DFT results

Formula & Symmetry & System & Functional & Remark & Result \\
\hline
monoclinic HfO$_2$ & - & Al$_{Hf}$-Cu$_{i}$ complex, charge -2, atom: Cu with 3 O at 1.93 to 2.51 Å, 1 Al at 2.56 Å and 3 Hf at 2.56 to 2.75 Å, part of the defect & HSE06 ΔSCF on r2SCAN geometries & such values missed their lab check, which had only other elements & Cu 2p XPS chemical shift vs. Cu on the Hf site (q = -3) 1.83 eV \\
Cu2O & Pn-3m & Zn on Cu's site next to interstitial H, charge 0, atom: Cu with 2 O at 1.88 to 1.90 Å and 1 H at 1.94 Å, 1.9 Å from the defect & HSE06 ΔSCF on r2SCAN geometries & such values missed their lab check, which had only other elements & Cu 2p core-level shift (CLS) referenced to the ideal bulk crystal -0.46 eV \\